Calculated properties

| compound | space group | theory | result |
|---|---|---|---|
| Bi₆RhNi | C2/m | DFT-r2SCAN | total magnetic moment per atom 0.00 μB/atom |
| PtZrGe | F4̄3m | QSGW | E_g^dir (QSGW) 2.25 eV |